First-principles data

We ran DFT (PBEsol) on NiCoAs (Pnma) and found that its incompressibility is 202 GPa.
When Fe9Ge (C2/m) is calculated with DFT (PBEsol), the incompressibility is 187 GPa.
When Mo3Ti4 (C2/m) is calculated with EAM (force field), the incompressibility is 145 GPa.
We ran PET-OMat-S (machine-learned potential) on Co3Al2NiPt4 (Amm2) and found that its incompressibility is 188 GPa.
When Zn4Au2EuSrGe2 (Amm2) is calculated with MACE-MPA-0 (machine-learned potential), the incompressibility is 65 GPa.
We ran rVV10 on Ca4H2F2BrCl3 (Fmm2) and found that its incompressibility is 43 GPa.
When HfZrPt16 (C2/m) is calculated with MACE-MPA-0 (machine-learned potential), the incompressibility is 241 GPa.
We ran MACE-MPA-0 (machine-learned potential) on Al2Ga6AsSb7 (Cm) and found that its incompressibility is 51 GPa.